Calculated properties

Q: What does ωB97M-V//ωB97X-D3(BJ) give for the gas-phase dissociative ionization e⁻ + RhCp(NH3) → RhCp + NH3⁺ + 2 e⁻ (remark: not checked against measurements)?
A: The thermodynamic threshold (T = 0 K) is 11.11 eV.

Task: estimate the HSE06 result for wurtzite ZnO with Cd on 4.17% of the cation sites (stress-free, one quasi-random Zn46Cd2O48 cell) (remark: the same calculation in r2SCAN+rVV10 missed its lab check).
Answer: optical dielectric constant normal to the c-axis 3.76 and ε∞ (E ∥ c) 3.82

Task: estimate the HSE06 on r2SCAN geometries result for an O atom (bonded to 1 In, 1 Ga and 2 Zn at 1.86 to 2.25 Å) in am-InGaZnO4 (undefected host, quenched structure no. 1) (remark: such values missed their lab check; a learned potential made the glass).
Answer: ¹⁷O quadrupolar coupling constant C_Q 2.74 MHz

Task: estimate the r2SCAN+rVV10 result for polar orthorhombic (Pca21) HfO2 with Sc on 6.25% of the cation sites and compensating vacancies on 1.56% of the O sites ((111)-oriented film at +1% biaxial strain, single Hf30Sc2O63 special quasirandom structure) (remark: not checked against measurements).
Answer: calculated bandgap (counting any defect levels) 3.92 eV

Task: estimate the ωB97M-V//r2SCAN+rVV10 with a CCSD(T) cluster correction result for the reaction BCl3(g) + H* → BCl2* + HCl(g) (exchange with a surface group; the two bonds swap partners) at a surface Ge atom next to Si on Si(001)-(2×1):H (surface cell area 2.36 nm²) (remark: not checked against measurements).
Answer: activation barrier from the adsorbed state 1.61 eV, transition-state energy relative to the separated reactants 1.30 eV, reverse activation energy from the adsorbed products 1.07 eV and overall kinetic barrier for reaction and desorption (largest cumulative climb between any state and a later one) 1.61 eV

Task: estimate the transition-state theory on r2SCAN+rVV10 result for the reaction Si-C + HF → Si-F + H-C of one molecule with one Si-C bond in non-crystalline SiC hydrogenated to 42 at.% H (cell formula Si40C44H60) (single typical site, bond length 1.95 Å, target Si coordination: 1 H and 3 C, leaving C coordination: 4 Si, angles to the bond at C: 108°, 109°, 110°) (remark: not checked against measurements; the glass is a bond-switching model; the highest of 2 saddles; a higher saddle may lie on the way; no tunnelling or back reaction).
Answer: pre-exponential factor including the ZPE term at 900 °C (log10 of the value in s⁻¹) 12.2

Task: estimate the transition-state theory on ωB97M-V//r2SCAN+rVV10 result for the reaction O-H* + MoO2Cl2 → O-MoO2Cl* + HCl at a full inhibitor layer of butylphosphonic acid (bound by BuPO3H2 + OH* → PC4H10O3* + H2O; 4.5 per nm²) on hydroxylated monoclinic ZrO2(-111), with 4.5 bridging OH per nm² (1.33 nm² cell, gas at 10 Pa) (remark: not checked against measurements; from a constrained structure, not a true saddle; the reference layer relaxed to a lower form; with estimated vibrations).
Answer: decadic logarithm of the rate coefficient in s⁻¹ for reaction out of the adsorbed state at 400 °C -15.7

Task: estimate the r2SCAN+rVV10 result for a 5-atom Pd cluster on bare α-Al2O3(0001) (lowest form found, unreacted with the surface) (remark: this method missed its lab check).
Answer: binding energy per atom relative to isolated adatoms (positive = bound) 1.02 eV, energy required to detach a single atom from the cluster onto the bare surface as an isolated adatom 1.27 eV, average energy per atom needed to remove all atoms of the cluster from the surface to vacuum as free atoms 2.86 eV and energy required to break up into separate 3- and 2-atom clusters on the surface 2.31 eV

Task: estimate the r2SCAN+rVV10 result for Zn,O-codoped wurtzite AlN with 4.17% of the cation sites occupied by Zn and 4.17% of the anion sites by O (zero external stress, random alloy modelled by one Al46Zn2N46O2 SQS, no domain walls) (remark: this method missed its lab check).
Answer: piezoelectric coefficient d33 5.1 pm/V, piezoelectric coefficient d31 -2.1 pm/V, piezoelectric coefficient d15 -2.7 pm/V and piezoelectric strain coefficient d33,f of a laterally clamped film, along c 3.94 pm/V

Task: estimate the r2SCAN-D4//ωB97X-D3(BJ) result for the gas-phase ion-pair formation e⁻ + Co(MeCp)2 → Co(MeCp)⁺ + MeCp⁻ + e⁻ (remark: not checked against measurements).
Answer: thermodynamic threshold (T = 0 K) 9.05 eV

Task: estimate the RPBE ΔSCF on r2SCAN+rVV10 geometries result for a Cl atom (in Cl5W; bonded to W) of reacted WCl6 (split into Cl5W (on Rh) and Cl (on Rh)) on bare Rh(111) (coverage 1.01 per nm²) (remark: not checked against measurements; other products may be lower; a charge-transfer final state, so the main line may lie higher).
Answer: ΔBE(Cl 2p3/2) vs. Cl bonded to W in WCl6(g) (adsorbate-free surface work function Φ added) -2.87 eV

Q: What does HSE06 on r2SCAN geometries give for an O atom (of a hydroxyl; neighbours In at 2.17 Å (which has 5 O), In at 2.29 Å (6 O), In at 2.37 Å (6 O); H at 0.986 Å; 0.99 Å from the defect) at interstitial H (charge +1; as a hydroxyl; nearest metals In at 2.5 Å, Ga at 2.7 Å, In at 2.7 Å, In at 2.8 Å and In at 3.1 Å) in In-Ga-Zn oxide (amorphous, 2:1:1 metal atomic ratio) (remark: such values missed their lab check; a learned potential made the glass; the sign means little, as η is near 1)?
A: The ¹⁷O quadrupolar coupling constant C_Q is -5.09 MHz and the asymmetry parameter η of the electric field gradient tensor is 0.97.

Q: What does r2SCAN+rVV10 give for a parallel-plate capacitor of wurtzite-type Al0.67Sc0.33N(0001) with both Pt(111) plates grounded (6 cation planes thick, ordered alloy with zigzag chains of the rarer cation, fcc Pt strained to fit the film, abrupt single-domain model, at the interface that the polarization points away from) (remark: not checked against measurements)?
A: The areal density of N(film)–Pt(electrode) contacts is 10.9 per nm², the smallest interatomic separation between film-side N and electrode-side Pt is 2.09 Å, the ⟨d⟩ of N(film)–Pt(electrode) contacts is 2.12 Å, the areal density of Sc(film)–Pt(electrode) contacts is 14.5 per nm², the smallest interatomic separation between film-side Sc and electrode-side Pt is 2.67 Å and the ⟨d⟩ of Sc(film)–Pt(electrode) contacts is 3.32 Å.

Q: What does rev-vdW-DF2//r2SCAN+rVV10 give for the reaction BuSH → SBu* + H* (by S-H scission, opening one of the surface's Si-N bonds; BuSH = butanethiol) on β-Si3N4(0001) with 6.0 Si-H/nm² and 6.0 NH/nm² (1.50 nm² surface unit cell) (remark: not checked against measurements)?
A: The reaction energy from the separated reactants to the adsorbed products is 0.57 eV.

Task: estimate the r2SCAN+rVV10 result for the reaction La-O + HF → La-F + H-O of one molecule with one La-O bond in amorphous La2O3 (at one 2.39 Å bond picked for a low transition state and for a low product, with the attacked La bonded to 6 O, and the leaving O to 3 La at angles of 105° and 106° to the bond) (remark: a learned potential made the glass; other bonds change too; the molecule falls apart with no barrier; the attacked bond doesn't fully break).
Answer: ΔE_ZPE for the reaction (starting from the free gas and the empty glass) 0.10 eV

Q: What does scalar-relativistic CCSD(T) give for the isolated neutral C–Kr diatomic system (b = 0 trajectory on the lowest electronic state found, as a function of relative translational energy) (remark: not checked against measurements)?
A: The minimum approach distance at an energy of 1 eV is 1.893 Å, the minimum approach distance at an energy of 3 eV is 1.611 Å, the minimum approach distance at an energy of 10 eV is 1.326 Å, the minimum approach distance at an energy of 30 eV is 1.087 Å, the minimum approach distance at an energy of 100 eV is 0.830 Å and the minimum approach distance at an energy of 300 eV is 0.592 Å.

Q: What does HSE06 (partly with r2SCAN force constants) + T-matrix give for substitutional W (W_C) in diamond (carbon) (+1 charge state with 1 unpaired e⁻) (remark: not checked against measurements; leaves out scattering by the defect's spin or reorientation; rough, as its electronic state depends on the k-points; the force constants are rough)?
A: The frequency of resonant phonon scattering is 3.5 THz.

Q: What does HSE06-D3(BJ)//r2SCAN+rVV10 give for the reaction SiH2Cl2(g) + H* → SiH2Cl* + HCl(g) (exchange with a surface group; the two bonds swap partners) at a surface C atom at a step's edge on H-covered 4H-SiC(0001) with bilayer steps (2.62 nm² cell) (remark: not checked against measurements)?
A: The activation barrier from the adsorbed state is 3.36 eV, the transition-state energy relative to the separated reactants is 2.91 eV, the reverse activation energy from the adsorbed products is 2.19 eV and the overall kinetic barrier for reaction and desorption (largest cumulative climb between any state and a later one) is 3.36 eV.

Q: What does LAK on r2SCAN geometries give for an O atom (bonded to 3 In; 2.73 Å from the defect) at interstitial H (charge -1; as H on metal; nearest metals In at 1.9 Å, In at 2.0 Å, In at 2.9 Å, In at 3.1 Å and In at 3.1 Å) in am-In2O3 (remark: such values missed their lab check; a learned potential made the glass; usually not the lowest form at this charge)?
A: The ¹⁷O quadrupolar coupling constant C_Q is 3.07 MHz.

Q: What does harmonic transition-state theory on RPBE//rev-vdW-DF2 give for the reaction cyclo[CH(SiCl2)CHCHCHCH]* → cyclo[CH(SiCl)CHCHCHCH]* + Cl* on Si-terminated CoSi2(111)?
A: The log10 of the forward rate constant in s⁻¹ at 200 °C is 10.4, the log10 of the forward rate constant in s⁻¹ at 300 °C is 10.9, the log10 of the forward rate constant in s⁻¹ at 400 °C is 11.3 and the log10 k_b (s⁻¹ per site, unit coverages) at 300 °C is 10.7.

Task: estimate the DD-r2SCAN result for a N substitutional on O (N_O) in m-hafnium oxide (on O bonded to 3 Hf at 2.08 Å on average, magnetization 1 μB per cell at charge +2 and 0 μB per cell at charge +1, not the lowest-energy form at charge +1) (remark: it has rearranged away from the named sites; one charge is never the lowest (negative U); the host also self-traps holes; such values missed their lab check).
Answer: FWHM at 0 K of the luminescence from hole capture by a centre of charge +1 0.57 eV

Q: What does PBE0-D3(BJ) give for the gas-phase reaction HfCl(NH2)3 → HfCl(NH2)2 + NH2 (remark: not checked against measurements)?
A: The BDE at 298 K is 431.2 kJ mol⁻¹ and the ΔrS(298 K, 1 bar) is 165 J/(mol K).

Task: estimate the harmonic transition-state theory on rev-vdW-DF2 result for the reaction HF* → F* + H* on Si-terminated tetragonal WSi2(112) (remark: this method missed its lab check on barriers).
Answer: log10 of the forward rate constant in s⁻¹ at 200 °C 9.1, log10 of the forward rate constant in s⁻¹ at 300 °C 9.5, log10 of the forward rate constant in s⁻¹ at 400 °C 9.8, log10 k_b (s⁻¹ per site, unit coverages) at 300 °C -7.5 and log10 of the reaction probability per gas-surface collision at 300 °C -2.3

Task: estimate the PBEsol on r2SCAN+rVV10 geometries result for the perovskite modification of SrTiO3 (biaxially strained (001) film, ε = -1%, space group I4cm, pseudo-cubic frame with a ≤ b) (remark: not checked against measurements).
Answer: average BEC of Sr along a 2.52 e, average Born effective charge of Sr along the b axis 2.52 e, average c-axis Born charge of strontium 2.59 e, average BEC of Ti along a 7.26 e, average Born effective charge of Ti along the b axis 7.26 e and average c-axis Born charge of titanium 6.69 e

Task: estimate the PW6B95-D3(BJ)//ωB97X-D3(BJ) (ωB97X-V for some structures) result for the reactant complex of the gas-phase oxidative addition CoCp(CO) + SiH2Cl2 → Co(SiH2Cl)CpCl(CO) (triplet) (remark: not checked against measurements).
Answer: enthalpy relative to the separated reactants at 298 K -15.4 kJ mol⁻¹

Task: estimate the r2SCAN+rVV10 result for an isolated Mo adatom on Co(0001) whose top layer contains Zr at a fraction of 1/4 (remark: this method missed its lab check on metal adatoms; functionals disagree on its spin; the added element's arrangement is assumed).
Answer: atomic adsorption energy with respect to the isolated atom (negative means binding) -4.037 eV

Q: What does HSE06 give for an Al atom (bonded to 3 O at 1.75 to 1.85 Å and 1 Al at 2.66 Å; 1.7 Å from the defect's centre; 4.6 Å into the amorphous Al2O3 from the interface at the Ga face (0001) of Al0.25Ga0.75N) at an O vacancy (charge 0; 4.8 Å into the amorphous Al2O3 from the interface at the Ga face (0001) of Al0.25Ga0.75N) in a stack of Al2O3/Al0.25Ga0.75N(0001) interface (remark: one small model of the interface; the glass has partly ordered; atoms move off their sites)?
A: The IAO atomic charge of aluminum in the electronic ground state is 0.95 e.

Task: estimate the LAK on r2SCAN geometries result for a Ga atom (neighbours O at 1.85, 1.89, 1.92 and 2.24 Å; H at 1.65 Å; nearest metal Ga at 2.88 Å; 1.65 Å from the defect) at an O vacancy holding one H (charge 0; as H on metal; the missing O was bonded to 3 Ga; nearest metals Ga at 1.7 Å, Ga at 1.7 Å, Ga at 2.0 Å, Ga at 3.3 Å and Zn at 3.4 Å) in amorphous GaZnO_x (Ga/Zn = 2/1) (remark: not checked against measurements; a learned potential made the glass; the isotropic part lacks core polarization; this form is never the stable one in HSE06).
Answer: Ga-69 isotropic HFCC 421 MHz, principal value of A(⁶⁹Ga) with the smallest magnitude 401 MHz, intermediate-magnitude principal component of the gallium-69 hyperfine interaction 404 MHz and ⁶⁹Ga hyperfine tensor eigenvalue of greatest magnitude 458 MHz

Q: What does r²SCAN give for C impurity at the Sigma 11 (113) symmetric tilt boundary about [1-10] in fcc Cu (1 solute atom per 0.85 nm²) (remark: this method missed its lab check)?
A: The E_seg at the most stable segregation site, relative to an interstitial site in bulk Cu (negative if bound) is -0.76 eV.

Task: estimate the CCSD(T)//ωB97X-D3(BJ) result for dissociative electron capture by gaseous OsOF to give OsF⁻ and atomic oxygen (remark: not checked against measurements; some of this molecule's thresholds have a large triples correction).
Answer: thermodynamic threshold (T = 0 K) 4.26 eV

Task: estimate the ωB97M-V//PBE0-D3(BJ) result for the gas-phase reaction Hf(NMe2)4(C2H4) → Hf(NMe2)4 + C2H4 (remark: not checked against measurements; a ligand is only loosely held).
Answer: BDE at 298 K 12.7 kJ mol⁻¹, reaction Gibbs free energy at 298 K and 1 bar -26 kJ mol⁻¹, reaction Gibbs free energy at 500 K and 1 bar -55 kJ mol⁻¹ and reaction Gibbs free energy at 700 K and 1 bar -83 kJ mol⁻¹

Q: What does rev-vdW-DF2 give for the reaction Si3H8* → SiH3SiHSiH3* + H* on Si-terminated C54-TiSi2(111) precovered with 10.3 Cl per nm² (1.36 nm² cell) (remark: this method missed its lab check on clean surfaces' barriers; the layer has a lower arrangement that the search missed; the surface itself rearranges; counts from the reactant's rearranged layer; the top may be too high, as its layer is in a higher form than the reactant's; may include a further rebuilding of the surface)?
A: The saddle-point energy with respect to the gaseous reactant is 1.58 eV.